DFT results

When P on N's site at the inversion domain boundary of the type IDB* on (10-10) in hexagonal aluminum nitride [P63mc] (defect charge of 0) is calculated with PBEsol on r2SCAN geometries (remark: not checked against measurements), the segregation energy (on the site nearest the fault plane, negative if bound) is 0.082 eV and the segregation energy (on the lowest site near the fault, negative if bound) is -0.026 eV.
When Rh on Nb's site at the coherent twin boundary on (112) in cubic niobium [Im-3m] (after a lateral shift from the ideal structure) is calculated with PBEsol on r2SCAN geometries (remark: not checked against measurements), the segregation energy (on the site nearest the fault plane, negative if bound) is 0.102 eV.
When Ca on Ru's site at the intrinsic stacking fault on (111) in cubic ruthenium [Fm-3m] is calculated with RPBE on rescaled r2SCAN geometries (VASP) (remark: not checked against measurements; the reference site may not be converged), the segregation energy (on the site nearest the fault plane, negative if bound) is 0.822 eV and the segregation energy (on the lowest site near the fault, negative if bound) is -0.121 eV.
We ran DFT (r2SCAN) on C on Al's site at the intrinsic stacking fault on (111) in cubic aluminum arsenide [F-43m] (defect charge of +1) (remark: not checked against measurements) and found that its segregation energy (on the site nearest the fault plane, negative if bound, from the side of the polar fault on which the guest's energy is lower) is 0.038 eV and its segregation energy (on the lowest site near the fault, negative if bound, from the side of the polar fault on which the guest's energy is lower) is -0.018 eV.
When Sn on In's site at the coherent twin boundary on (111) in InAs [F-43m] (a rotation twin, charge +1) is calculated with PBEsol on r2SCAN geometries (remark: not checked against measurements), the segregation energy (on the site nearest the fault plane, negative if bound, from the side of the polar fault on which the guest's energy is lower) is 0.007 eV and the segregation energy (on the lowest site near the fault, negative if bound, from the side of the polar fault on which the guest's energy is lower) is -0.003 eV.
We ran HSE06 on r2SCAN geometries (VASP) on Se on Ge's site at the I3 (T2) stacking fault on (0001) in hexagonal germanium [P63/mmc] (defect charge of 0) (remark: not checked against measurements) and found that its segregation energy (on the site nearest the fault plane, negative if bound) is 0.111 eV and its segregation energy (on the lowest site near the fault, negative if bound) is 0.040 eV.
We ran RPBE on r2SCAN geometries on Hf on Mo's site at the coherent twin boundary on (112) in cubic molybdenum [Im-3m] (remark: not checked against measurements) and found that its segregation energy (on the site nearest the fault plane, negative if bound) is -0.047 eV.
We ran PBEsol on r2SCAN geometries on Zn on Pt's site at the coherent twin boundary on (111) in cubic platinum [Fm-3m] (remark: not checked against measurements) and found that its segregation energy (on the site nearest the fault plane, negative if bound) is 0.016 eV and its segregation energy (on the lowest site near the fault, negative if bound) is -0.011 eV.
We ran RPBE on r2SCAN geometries on Si on Cu's site at the coherent twin boundary on (111) in cubic copper [Fm-3m] (remark: not checked against measurements) and found that its segregation energy (on the site nearest the fault plane, negative if bound) is -0.056 eV.
We ran rev-vdW-DF2 on In in place of one Co atom 3.0 Å below the Co/Si-terminated CoSi(100) surface (remark: this method missed its lab check on pure metals; metastable, as a structure with a displaced host atom lies over 1 eV lower) and found that its segregation energy (from the like site 4.3 Å deep, negative if this site is favored) is -0.65 eV.
We ran HSE06 on r2SCAN geometries on interstitial Na at the intrinsic stacking fault on (111) in cubic cadmium telluride [F-43m] (defect charge of +1) (remark: not checked against measurements) and found that its segregation energy (on the lowest site in the fault, negative if bound, from the side of the polar fault on which the guest's energy is lower) is -0.163 eV.
When Sb on Te's site at the intrinsic stacking fault on (111) in cubic zinc telluride [F-43m] (defect charge of -1) is calculated with HSE06 on r2SCAN geometries (remark: not checked against measurements), the segregation energy (on the site nearest the fault plane, negative if bound, from the side of the polar fault on which the guest's energy is lower) is 0.023 eV and the segregation energy (on the lowest site near the fault, negative if bound, from the side of the polar fault on which the guest's energy is lower) is 0.010 eV.
When Be on In's site at the I2 stacking fault on (0001) in hexagonal indium nitride [P63mc] (defect charge of -1) is calculated with DFT (r2SCAN) (remark: not checked against measurements), the segregation energy (on the site nearest the fault plane, negative if bound, from the side of the polar fault on which the guest's energy is lower) is 0.119 eV and the segregation energy (on the lowest site near the fault, negative if bound, from the side of the polar fault on which the guest's energy is lower) is 0.011 eV.
We ran DFT (r2SCAN) on Si on C's site at the single Shockley stacking fault (4,2) on (0001) in SiC [P63mc] (6H polytype, Zhdanov numbers counted towards the Si face, charge 0) (remark: not checked against measurements) and found that its segregation energy (on the site nearest the fault plane, negative if bound) is 0.000 eV.
We ran PBEsol on r2SCAN geometries on Te on Rh's site at the coherent twin boundary on (111) in cubic rhodium [Fm-3m] (remark: not checked against measurements) and found that its segregation energy (on the site nearest the fault plane, negative if bound) is -0.041 eV and its segregation energy (on the lowest site near the fault, negative if bound) is -0.050 eV.
When Pb on Ir's site at the coherent twin boundary on (111) in cubic iridium [Fm-3m] is calculated with PBEsol on r2SCAN geometries (remark: not checked against measurements), the segregation energy (on the site nearest the fault plane, negative if bound) is -0.111 eV.
When In on Al's site at the intrinsic stacking fault on (111) in Al [Fm-3m] is calculated with r2SCAN (VASP) (remark: not checked against measurements), the segregation energy (on the site nearest the fault plane, negative if bound) is -0.041 eV.
We ran RPBE on r2SCAN geometries on Pt on W's site at the top of the slip by 1/2[11-1] on (112) in cubic tungsten [Im-3m] (remark: not checked against measurements) and found that its segregation energy (on the site nearest the fault plane, negative if bound) is -1.409 eV.
We ran DFT (r2SCAN) on Cd on Ga's site at the inversion domain boundary of the type IDB* on (10-10) in hexagonal gallium nitride [P63mc] (defect charge of -1) (remark: not checked against measurements) and found that its segregation energy (on the site nearest the fault plane, negative if bound) is -0.061 eV.
We ran r2SCAN+rVV10 on rescaled rev-vdW-DF2 geometries on Ni-terminated δ-Ni2Si(100) with Sb substituted for one Si atom 0.6 Å below the surface (antimony atom shifts off its nominal site on relaxing, crystal axes b < a < c) (remark: the same calculation in rev-vdW-DF2 missed its lab check on pure metals) and found that its segregation energy (from the like site 3.5 Å deep, negative if this site is favored) is -2.11 eV.
We ran r2SCAN (VASP) on As on Si's site at the intrinsic stacking fault on (111) in cubic silicon [Fd-3m] (0 charge state, its own carrier present, heavy-doping regime) (remark: not checked against measurements; may be wrong, to judge by measurements) and found that its segregation energy (on the site nearest the fault plane, negative if bound) is -0.044 eV.
When a single B-for-Zr substitution 1.1 Å under the terminating Si plane of ZrSi2(021) (axes c < a < b, B relaxes off the site) is calculated with r2SCAN+rVV10 on rescaled rev-vdW-DF2 geometries (remark: the same calculation in rev-vdW-DF2 missed its lab check on pure metals; metastable, as a structure with a displaced host atom lies over 1 eV lower; reference state: a host atom moved far off its site; reference state: metastable, as the impurity lies lower away from the site), the segregation energy (from the like site 4.6 Å deep, negative if this site is favored) is -0.97 eV.
When S on Si's site at the stacking fault on (110) in tetragonal molybdenum disilicide [I4/mmm] (R = 1/4[1-11]) is calculated with PBEsol on r2SCAN geometries (remark: not checked against measurements), the segregation energy (on the site nearest the fault plane, negative if bound) is 0.422 eV and the segregation energy (on the lowest site near the fault, negative if bound) is 0.059 eV.
When the Si-terminated IrSi(011) surface with one Si atom at 1.5 Å depth replaced by Cl (indices refer to a cell with b < a < c) is calculated with r2SCAN+rVV10 on rescaled rev-vdW-DF2 geometries (remark: the same calculation in rev-vdW-DF2 missed its lab check on pure metals; metastable, as the impurity lies over 1 eV lower away from the site; reference state: a whole plane shifted sideways, so it may depend on the slab's size), the segregation energy (from the like site 4.5 Å deep, negative if this site is favored) is -0.11 eV.